Crystal	Space group	Case	Functional	Remark	Result
CaVPt2Sn	I-4m2	-	HSE06	-	heat of formation -0.6 eV/atom
In2Ga2NSb3	P3m1	-	r2SCAN	without LO-TO splitting	highest Γ-point phonon frequency 508 cm-1
MgInAlO4	R3m	+3% uniaxial strain along [0001]	r2SCAN	-	E_strained − E_unstrained 6.256 meV per atom; uniaxial stress (+ tensile, − compressive) 6.206 GPa
calcium tin titanium oxide CaSnTi2O6	Amm2, #38	-	r2SCAN	-	mh* (harmonic average over directions) 1.272 m_e; Hill shear modulus 52.65 GPa; aggregate Young's modulus Y (VRH) 133.4 GPa; VRH Poisson's ratio 0.267; polycrystalline longitudinal sound velocity 6.046 km s⁻¹
Sr-Au compound Sr2Au	Pnnm, #58	-	HSE06	-	heat of formation -0.5 eV/atom
MgLaPd2Ge2	P-3m1	-	r2SCAN	-	a-axis lattice constant 4.351 Å; lattice parameter c 7.126 Å; mass density 7.408 g cm⁻³; average distance from each atom to its closest neighbor 2.695 Å
Sc4Au3	R-3m	-	HSE06	-	N(E) within ~0.2 eV of EF 0.709 states/eV per atom
SrAlAgSn2	I-4m2	-	r2SCAN+D3(BJ)	-	N(E) within ~0.2 eV of EF 0.301 states/eV per atom
BiGe2SbTe5	Cm, #8	-	MGGAC	doubtful: the gap is so narrow that the bands may be inverted	conduction-band effective mass 0.11 m_e
Nb-Au-Al compound NbAuAl	P-6m2, #187	-	rev-vdW-DF2	-	heat of formation -0.3 eV/atom
RhPd	P4/mmm	-	vdW-DF2	-	N(E) within ~0.2 eV of EF 2.106 states/eV per atom; Fermi velocity averaged over the Fermi surface 2.924 10⁵ m/s
Sc-Ru-Ag compound Sc2RuAg2	I4/mmm, #139	-	r2SCAN	-	N(E) within ~0.4 eV of EF 0.399 states/eV per atom
BGaIn2P3Sb	Amm2, #38	-	PBEsol	doubtful: the gap is so narrow that the bands may be inverted	conduction-band effective mass 0.08 m_e
calcium palladium aluminum silicide CaPdAlSi2	I-4m2, #119	+3.6% biaxial (100) strain at constant perpendicular cell length	r2SCAN	-	average distance from each atom to its closest neighbor 2.629 Å; shortest Ca–neighbor distance in the first coordination shell 3.176 Å; longest Ca bond length in the first coordination shell 3.463 Å
BaMgPd2Cd2	P-3m1	-	PET-OMAD-S (machine-learned potential)	-	elastic tensor component C44 11.92 GPa; VRH Poisson's ratio 0.430
Ge2As2Te5	P-3m1	-0.8% biaxial strain in the (10-10) plane	r2SCAN+rVV10	-	V/N 27 Å³ per atom
AsB2N	P-4m2, #115	+0.5% biaxial strain parallel to (001)	SG4	-	V/N 9 Å³ per atom
Ti-Cu-Al compound Ti2CuAl3	Pm, #6	-	BEEF-vdW	-	N(E) within ~0.2 eV of EF 0.557 states/eV per atom
Br2ClInSr	P21/m, #11	+1.2% biaxial strain parallel to (001)	MACE-MPA-0 (machine-learned potential)	-	E_strained − E_unstrained 0.731 meV per atom; average of the two in-plane principal stresses (tension taken as positive) 0.260 GPa
YZrPb	P4/nmm	-	GAM	-	V/N 28 Å³ per atom
indium aluminum arsenide InAl3As4	P-43m, #215	-	GFN1-xTB (tight binding)	-	V/N 23 Å³ per atom
GeSeSnTe	R3m, #160	P = 1.5 GPa	HSE06	-	calculated minimum vertical band gap 0.556 eV
Se2TeZn3	P3m1, #156	-	PBEsol	-	Debye characteristic temperature from elastic data 250.6 K
cadmium zinc oxide CdZn3O4	R-3m, #166	-	SCAN	doubtful: it includes the strain energy of another functional's geometry	heat of formation -1.4 eV/atom